First-principles data

| crystal | symmetry | system | method | remark | result |
|---|---|---|---|---|---|
| dissociation of adsorbed SiH2I2 into adsorbed SiHI2 and H on Co/Si-terminated CoSi(100) with 5.1 preadsorbed I atoms per nm² | - | 1.17 nm² cell | harmonic transition-state theory on RPBE//rev-vdW-DF2 | the layer rearranges into a higher form than its reference, and a lower one may exist; the search may have missed a lower arrangement of the layer; any barrier to entering the layer is left out | log10(reaction probability per collision from the gas) at 300 °C, site blocking by the layer ignored -20.4 |
| a-InGaZnO (In:Ga:Zn = 3:2:1) | - | O atom (neighbours Ga at 1.82 Å (which has 4 O), Ga at 1.88 Å (5 O), In at 2.10 Å (6 O); 3.42 Å from the defect) at an O vacancy holding two H (charge 0; as two H on metals; the missing O was bonded to 3 In and 1 Ga; nearest metals In at 2.1 Å, Ga at 2.2 Å, In at 2.4 Å, In at 2.4 Å and Ga at 3.7 Å) | r2SCAN | such values missed their lab check; a learned potential made the glass; the sign means little, as η is near 1 | C_Q (e²qQ/h) of ¹⁷O 3.72 MHz; η (EFG) 0.91 |
| otherwise H-covered Si(110) | - | band of the Si-H stretch of SiH bonded to three Si (2 modes per cell) beside the reacting site before the step SiHCl3(g) → SiHCl2* + Cl* (at two bonded surface atoms (bare Ge and bare Ge)), 1.3 nm² cell | PBEsol | not checked against measurements | IR intensity per cell with the field normal to the surface 12 km/mol |
| monoclinic zirconium dioxide | - | (N(O)–Sc(Zr)) defect complex, charge +4, at a 3-fold site of O, C1 symmetry | RPBE at r2SCAN's lattice | the structure may be metastable in r2SCAN | mean N–O distance over 2 neighbors of the defect N atom in a 72-site cell with one k-point 1.405 Å |
| gallium nitride | - | (Mn(Ga)–Sn(Ga)) defect complex, charge 0, spin 5/2, about C1 symmetry, nucleus: Ga with 4 N at 1.90 to 1.96 Å, 3.17 Å from the atom with the most spin, mean of 2 alike | r2SCAN on HSE06 geometries | - | ⁶⁹Ga quadrupole coupling constant -10.6 MHz; atomic spin population (Voronoi partitioning) 0.010 electrons |
| bulk HfF4 | C2/c | etch reaction HfF4(s) + 2 THF(g) → HfF4(THF)2(g) | rev-vdW-DF2//r2SCAN+rVV10 | only r2SCAN+rVV10 has a lab check's verdict | overall reaction energy per atom removed 0.25 eV |
| aluminum nitride | - | Zr(Al), charge 0, spin 1/2, about Cs symmetry, nucleus: Al with 4 N at 1.87 to 1.92 Å, 3.01 Å from the atom with the most spin | HSE06 | the isotropic part lacks core polarization | principal ²⁷Al hyperfine coupling of smallest magnitude 27.1 MHz; intermediate-magnitude principal value of the ²⁷Al hyperfine tensor 27.7 MHz; largest-magnitude principal value of the ²⁷Al hyperfine tensor 28.8 MHz |
| a-InGaZnO (In:Ga:Zn = 4:1:1) | - | In atom (bonded to 6 O; 3.90 Å from the defect) at an O vacancy (charge 0; the missing O was bonded to 2 In and 1 Ga; nearest metals In at 1.3 Å, In at 1.9 Å, Ga at 2.6 Å, Zn at 3.1 Å and In at 3.9 Å) | r2SCAN | not checked against measurements; a learned potential made the glass; with the core hole its sign may differ | In 1s XPS binding energy shift (initial-state approximation) referenced to the mean of all In sites in the defect-free film -0.39 eV; defect-induced initial-state shift in the In 1s binding energy of the same atom -0.04 eV |
| [Cr(NO3)(H2O)5]²⁺ + NO3⁻ = [Cr(NO3)2(H2O)4]⁺ + H2O (aqueous) | - | ligand, in any protonation state: nitrate | ωB97M-V/SMD//B3LYP-D4 with 12 explicit outer waters | this method missed its lab check; the method's mean absolute error on like measurements is 2.5 log units | decadic logarithm of the complexation constant at 25 °C 1.6; ΔrG⦵(25 °C) -8.9 kJ mol⁻¹ |
| clean rutile SnO2 (110) surface | - | ordered monolayer of C6H6O (R-OH → RO* + H*, R = phenyl, H* on a surface anion), 3.11 molecules per nm², 2 per cell | r2SCAN+rVV10 on rev-vdW-DF2 geometries | this kind of calculation missed its lab check; sensitive to the slab's thickness; such changes were mostly too negative | ΔWF upon coating (vacuum-level offset, band bending not included) -1.27 eV |
| a free-standing (110) film of 4 cation layers cut from rutile (P42/mnm) GeO2 | - | 2×1 cell, with 1 × (3 O replaced by 2 N) on each face per 36 Å² cell | r2SCAN+rVV10 | not checked against measurements | cation interlayer distance d_1,2, counted from the surface and averaged over the two sides of the slab 3.112 Å; cation interlayer distance d_2,3, counted from the surface and averaged over the two sides of the slab 3.117 Å |
| magnesium aluminate | Fd-3m, #227 | spinel structure, in tension along [111], other stresses relaxed | r2SCAN | - | lowest normal-mode frequency of a small supercell at tensile strain ε = 17.5% (centre-of-mass translations omitted, negative for an unstable mode) 2.43 THz |
| 2H-tungsten diselenide | P63/mmc, #194 | (O(Se)–V(W)) defect complex, 2H polytype, at the measured lattice, charge -2, C1 but nearly Cs symmetry, local vibrational mode: the highest of 3 | r2SCAN | the ground state's spin is unsure | isotopic shift in harmonic frequency when the defect's ¹⁶O is replaced by ¹⁸O -32.2 cm-1 |
| amorphous Nb2O5 network | - | reaction Nb-O + CH3OH → Nb-OCH3 + H-O of one molecule with one Nb-O bond, at one 1.83 Å bond picked as typical, with the attacked Nb bonded to 5 O, and the leaving O to 2 Nb at an angle of 136° to the bond | r2SCAN+rVV10 | barely checked against measurements; a learned potential made the glass; other bonds change too; probably about 0.2 eV too low, to judge by coupled cluster on molecules; the search is unsure in glasses with a metal; includes the molecule's move from another atom, where it may react more easily; the attacked bond doesn't fully break; the search may have missed a lower form | energy barrier relative to the most stable pre-reaction complex at the bond 0.96 eV |
| amorphous Ga-Zn-O with Ga:Zn = 1:2 | - | O atom (neighbours Ga at 1.93 Å (which has 4 O), Ga at 1.97 Å (4 O), Zn at 2.05 Å (4 O), Ga at 2.08 Å (4 O); 2.69 Å from the defect) at an O vacancy (charge +2; the missing O was bonded to 2 Ga and 2 Zn; nearest metals Ga at 2.1 Å, Zn at 2.4 Å, Zn at 2.8 Å, Ga at 3.0 Å and Zn at 3.4 Å), 1 eV broadening, energy scale calibrated to ZnO's measured peak | r2SCAN with half a core hole | not checked against measurements; a learned potential made the glass; includes a lasting rearrangement of the glass | O K-edge σ_abs at peak 1 of 3 1.28 Mb; O K-edge absorption cross section at the 2nd of 3 peaks 1.52 Mb; O K-edge XANES peak cross-section (peak 3 of 3) 0.50 Mb |
| anatase titanium dioxide | - | N(O), net spin 1 μB at charge +2 and 0 μB at charge +1, in a metastable form at charge +1 | HISS | one charge is never the lowest (negative U); it has rearranged away from the named sites; this method missed its lab check | (+2/+1) CTL above the VBM 3.49 eV; (+2/+1) CTL below the CBM 0.98 eV |
| zinc-blende SiGe | F-43m | B on Si's site next to interstitial O, an ordered alloy, charge -1, C1 but nearly Cs symmetry, local vibrational mode: the 3rd highest of 6, mainly a stretch of Ge-B | r2SCAN | the structure may be metastable in r2SCAN; less sure, as it changed much with one k-point | Δω_harm (¹¹B→¹⁰B at defect B) 24.4 cm-1 |
| silicon vacancy near the interface of HfO2/SiO2 on the (110) surface of Si | - | 2.8 Å into the Si from interface 1, the upper (110) face of Si against SiO2, at a site bonded to 4 Si | HISS | one site in one model; a metastable level in HSE06; includes a wider rearrangement of the stack; not converged with the cell's size; the same calculation in HSE06 missed its lab check | Et − Ev (+2/+1), Si 0.13 eV |
| a shorted capacitor of wurtzite Al0.67Sc0.33N (0001) between Ti-ended TiN(111) electrodes | - | 8 cation planes thick, ordered alloy with zigzag chains of the rarer cation, rock-salt TiN strained to fit the film, abrupt single-domain model, with Mo in place of the metal of the electrode's first plane at its top interface, polarized away from the top interface | RPBE on r2SCAN+rVV10 geometries | not checked against measurements; the electrode is strained by up to 5.6%; an electrode reconstructed | top-interface electron barrier change from the unmodified interface 0.11 eV |
| the reaction AlF2* → AlF* + F* on Pt(111) | - | - | optB88-vdW//rev-vdW-DF2 | the same calculation in rev-vdW-DF2 missed its lab check | intrinsic activation energy of the surface step, from the adsorbed reactant 1.70 eV |
| 3C-silicon carbide | F-43m, #216 | Ni(i), charge +1, 1 unpaired electron, no free-carrier scattering | PBEsol (partly with r2SCAN force constants) + T-matrix and Boltzmann transport | the same calculation in r2SCAN missed its lab check on dopants that give free carriers; the defect's scattering is probably a little low; leaves out scattering by the defect's spin or reorientation; may not be converged in the phonon mesh; sensitive to a small gap between the defect's levels | threshold defect concentration (10% decrease in lattice thermal conductivity κ_lat, 300 K) 2.4e+18 per cm³; threshold defect concentration (50% decrease in lattice thermal conductivity κ_lat, 300 K) 5.2e+19 per cm³ |
| wurtzite ZnO(0001) capacitor with N-terminated MoN(0001) electrodes under short-circuit boundary conditions | - | 8 cation planes thick, NiAs-type MoN strained to fit the film, abrupt single-domain model, at the interface that the polarization points toward | r2SCAN+rVV10 | not checked against measurements; an electrode reconstructed | area-normalised count of contacts from film zinc to electrode nitrogen 11.1 per nm²; shortest contact distance between film Zn and electrode N atoms 2.07 Å; average contact length d_avg from zinc in the film to nitrogen in the electrode 2.08 Å; area-normalised count of contacts from film zinc to electrode molybdenum 11.1 per nm²; shortest contact distance between film Zn and electrode Mo atoms 3.28 Å; average contact length d_avg from zinc in the film to molybdenum in the electrode 3.28 Å |
| amorphous Ga-Zn oxide (Ga:Zn = 5:1) | - | Ga atom (bonded to 4 O; 2.86 Å from the defect) at interstitial H (charge -1; as H on metal; nearest metals Ga at 1.5 Å, Ga at 2.5 Å, Ga at 2.8 Å, Ga at 2.9 Å and Ga at 2.9 Å) | HSE06 on r2SCAN geometries | such values missed their lab check; a learned potential made the glass; usually not the lowest form at this charge; includes a lasting rearrangement of the glass | ⁷¹Ga quadrupole coupling constant (C_Q) 12.4 MHz |
| alpha-quartz silica | P3221, #154 | (Hf(Si)–F(i)) defect complex, net spin 0 μB at charge +1 and 1 μB at charge 0, in a metastable form at charge 0 | HISS | it has rearranged away from the named sites; the same atoms are lower as another defect; this method missed its lab check | (+1/0) CTL above the VBM 1.47 eV; (+1/0) CTL below the CBM 7.50 eV |